{"formula": "Ga₆NP₂As₃", "sg": "Cm, monoclinic", "case": "neutral vacancy on the Ga sublattice (VGa) (site 2 of 6), 36-atom supercell, elemental reference states", "xc": "r2SCAN+D3(BJ)", "energy of formation [eV]": 4.3}